## ZnSiO3 in Pnc2, (010) surface, 14.4 Å film
HSE results
electron affinity: 3.11 eV

## (100)-oriented Pt₅Cu₄ surface in I4/mmm, 16.1 Å thick
r²SCAN+SOC results
calculated band gap: 0.00 eV

## (11-20)-oriented CsO₃Br surface in R3m, 12.9 Å thick
PBEsol+D3 results
ionization potential: 6.15 eV

## Zr2NiGeSi in C2/m
GGA-PBEsol results
bulk modulus: 161 GPa

## (100)-oriented Ba₂AgSbO₆ surface in I4/m, 11.2 Å thick
HSE results
electron affinity: 4.96 eV

## Ca₄Mg₂Pd₅AuAs₈ in P-42m, pair in the far arrangement
GGA-PBEsol results
density of states within about 0.4 eV of the Fermi level: 0.350 states/eV per atom
interaction energy of the pair (negative for attraction): 0.015 eV

## (010)-oriented SrPtCuAl₅ surface in Imm2, 7.3 Å thick
GGA-PBEsol results
surface energy: 1.34 J/m2

## (100)-oriented Mg₂SnSiAs₄ surface in I-4, 15.0 Å thick
r²SCAN results
electron affinity: 3.66 eV